Calculated properties

HSE06 gives CoNiSi4Ti2 (space group Pm) a calculated VBM–CBM gap of 0.00 eV.
sX-LDA gives H2SSr2 (space group P-3m1) (sheared by +2.25% between the [1-100] and [0001] axes) a calculated VBM–CBM gap of 2.23 eV.
r2SCAN predicts that Cd2Hg2MgSe5 (space group R3m) has a calculated VBM–CBM gap of 0.36 eV.
r2SCAN predicts that Ca2Ga4Na (space group Immm) has a calculated VBM–CBM gap of 0.00 eV.